Q: What does r2SCAN+rVV10 give for a polar o-phase (Pca21) HfO2 (101) film with 8 layers of metal ions and vacuum on both sides (polar axis c, with 1 × (O replaced by N on the positive face and O replaced by F on the negative face) per 36 Å² cell) (remark: not checked against measurements; the bare film is only metastable)?
A: The energy change from the bare film (per pair of charges put on the faces, taking up HF and NH3 and giving off H2O, negative if favorable) is -0.436 eV and the change in ionization potential relative to the bare film (from the bulk VBM, averaged over both surfaces) is 0.45 eV.

Q: What does TASK give for a twofold-coordinated N with a dangling bond (bonded to two Si) near Si3N4/Al0.25Ga0.75N interfaces on polar Al0.25Ga0.75N faces (4.6 Å into the amorphous Si3N4 from interface 2, the N face, (000-1), of Al0.25Ga0.75N against Si3N4) (remark: one site in one model; shallow levels aren't counted; the defect moves or rebonds away from this site)?
A: The energetically favoured charge state with EF at the top of the Al0.25Ga0.75N valence band is 1 e and the lowest-energy charge state with the Fermi level at the Al0.25Ga0.75N CBM is -1 e.

Q: What does DD-PBE0 + transition-state theory with r2SCAN prefactors give for interstitial H in amorphous In-Ga oxide (In:Ga = 1:5) (180-atom sample no. 4) (remark: a learned potential made the glass; the activation energy is too high, to judge by measurements)?
A: The log10 of the diffusion pre-exponential factor D0 in cm²/s, charge state +1, 100 to 400 °C is -1.1.

Task: estimate the r²SCAN result for decohesion at a (001) layer of fluorine atoms substituting for silicon in tetragonal molybdenum disilicide (I4/mmm) (C11b structure, 2.44 F per nm² or 1 per 4 primitive cells of the plane, neutral cell, cut between atomic planes 1.33 Å apart, with Si outermost on both sides).
Answer: maximum local magnetic moment at a rigid opening of 2.2 Å 0.13 μ_B and maximum local magnetic moment at large rigid separation 0.14 μ_B